First-principles data

WC predicts that barium copper silver nitride (Ba2CuAgN) in P4/mmm has a D(E) averaged from about 0.2 eV below to about 0.2 eV above EF of 0.535 states/eV per atom.